BiIn6Cu [P4/mmm, #123] by GAM => atomic volume 26 Å3/atom